Calculated properties

W3MoS2Se6 in P3m1, neutral Mo-on-W antisite (site 3 of 3), 36-atom cell
functional: PBE+D3(BJ)
mean outward shift of the defect site's first shell of neighbours: -0.001 Å
largest shift of a host atom: 0.005 Å